First-principles data

Crystal	Theory	Donor bond length change (complex − monomer) [pm]
CH3SH···N(CH3)3	B3LYP-D3(BJ)	1.73